Simulation summary

Task: estimate the PET-OMat-S (machine-learned potential) result for orthorhombic Mn₂N [#58].
Answer: bulk elastic modulus 126 GPa